Computed values

Within DFT (PBE), Ga$_5$InP$_6$ (Cm) is found to have a v$_L$ (polycrystal) of 5.711 km s⁻¹, a S-wave velocity of the polycrystalline material of 3.350 km s⁻¹ and an elastic Debye temperature θ$_D$ of 396.0 K.
Within PBE+U, Sr2TiSnO6 (P4/mmm) (at 2 GPa) (remark: doubtful: the k-points may have missed a band edge, or a crossing of bands) is found to have an electron effective mass of 0.47 m_0.
Within DFT-LDA, a sheet of WSeTe (+1% biaxial strain in its plane) is found to have an E$_{strained}$ − E$_{unstrained}$ of 2.127 meV atom⁻¹ and an average in-plane stress σ$_{2D}$ (+ tensile, − compressive) of 1.288 N/m.
Within SevenNet-l3i5 (machine-learned potential), NbScCa$_2$O$_6$ (P4/mmm) is found to have a min. optical phonon freq. at Γ (imag. as negative) of -198.8 cm-1.